Formula & Symmetry & System & Functional & Remark & Calculated band gap [eV] \\
\hline
Ge1 Mg2 P4 Sn1 & I-4, no. 82 & - & LDA & - & 1.40 \\
TiMnGa2 & P4/mmm & - & r²SCAN & - & 0.00 \\
elpasolite Cs2NaYF6 & - & - & GLLB-SC & - & 12.79 \\
Ag1 Cu1 Se4 Si1 Zn1 & I-4, no. 82 & - & GW (G₀W₀@HSE06) & - & 2.03 \\
CsIrS2 & R-3m & - & LDA & - & 1.03 \\
Ge1 N2 Sr1 & I-42d, no. 122 & - & evGW0@PBEsol & - & 3.94 \\
Ga1 Ni2 Y2 & Immm, no. 71 & -0.75% equibiaxial strain in (001) & HSE06 & - & 0.00 \\
LaFClI & R3m & +0.75% biaxial strain in the (0001) plane & r2SCAN+D3(BJ) & - & 3.36 \\
Al5P4Sb & I-4m2 & - & mBJ & - & 1.29 \\
F4 La2 Se2 Sr1 & I4/mmm, no. 139 & - & DD-RSH-CAM & - & 2.88 \\
Ni3 Pt1 Si8 & Pm-3m, no. 221 & - & r²SCAN & - & 0.00 \\
Au1 Br2 Cl2 K2 & Cmmm, no. 65 & - & r²SCAN & doubtful: a missing or small moment may come from starting with too little spin, or none & 0.00 \\